Simulation summary

HSE06 gives the Co interstitial (Co_i) in monoclinic HfO2 (No. 14) (charge +1, spin 1, about Ci symmetry, nucleus: Hf with 7 O at 2.08 to 2.26 Å and 1 Co at 2.48 Å, 2.48 Å from the atom with the most spin, mean of 2 alike) (remark: hardly checked against measurements for such a metal; the isotropic part lacks core polarization) a ¹⁷⁷Hf isotropic hyperfine parameter a_iso of -6.26 MHz and a ¹⁷⁷Hf anisotropic hyperfine parameter b (A∥ = a + 2b) of -0.49 MHz.
r2SCAN on HSE06 geometries predicts that La on Zr's site in HfZrO4 (Pc) (polar orthorhombic phase, Hf and Zr in alternate (001) planes, charge +2, spin 3/2, about C1 symmetry, nucleus: Hf with 7 O at 2.02 to 2.32 Å, 5.11 Å from the atom with the most spin) (remark: a lower, rearranged state exists; the ground state is unsure; the defect's images may have set the spin's place; the isotropic part lacks core polarization) has a ¹⁷⁷Hf isotropic hyperfine parameter a_iso of -7.21 MHz and a ¹⁷⁷Hf anisotropic hyperfine parameter b (A∥ = a + 2b) of -0.32 MHz.
r2SCAN on HSE06 geometries predicts that N on O's site in HfSiO4 (I41/amd) (charge 0, spin 1/2, about Cs symmetry, nucleus: Hf with 7 O at 2.11 to 2.31 Å and 1 N at 2.27 Å, 2.27 Å from the atom with the most spin) (remark: the isotropic part lacks core polarization) has a ¹⁷⁷Hf isotropic hyperfine parameter a_iso of -18.0 MHz and a ¹⁷⁷Hf anisotropic hyperfine parameter b (A∥ = a + 2b) of -0.63 MHz.